TaPbSe2 in P-6m2
functional: DFT (PBEsol)
resistivity times mean free path, ρλ (in the basal plane): 13.84 10⁻¹⁶ Ω m²
resistivity times mean free path, ρλ (along c): 54.20 10⁻¹⁶ Ω m²

TaC2 in P6/mmm, constrained to the TaB2 lattice
functional: DFT (PBE)
resistivity times mean free path, ρλ (in the basal plane): 4.245 10⁻¹⁶ Ω m²
resistivity times mean free path, ρλ (along c): 4.870 10⁻¹⁶ Ω m²

AlCu in R-3m, constrained to the PtCu lattice
functional: DFT (PBE)
resistivity times mean free path, ρλ (in the basal plane): 8.653 10⁻¹⁶ Ω m²
resistivity times mean free path, ρλ (along c): 7.245 10⁻¹⁶ Ω m²

AlB2-type YB2 in P6/mmm
functional: DFT (PBE)
resistivity times mean free path, ρλ (in the basal plane): 10.48 10⁻¹⁶ Ω m²
resistivity times mean free path, ρλ (along c): 14.41 10⁻¹⁶ Ω m²